crystal & symmetry & system & method & result \\
\hline
Zr$_{2}$TaNb$_{6}$Pb & Pmma, orthorhombic & - & PBEsol & average volume per atom 19.0 Å3/atom \\
Sr4Re6O19 & I23 & (110) surface & r²SCAN & specific surface energy 1.02 J m⁻² \\